First-principles data

Ta2Nb2CN in P3m1 was studied in DFT (r2SCAN), where its room-temperature resistivity equals 20.0 μΩ-cm. PbCd3S4 in Cm was studied in r2SCANh, where its theoretical Eg^dir equals 2.866 eV.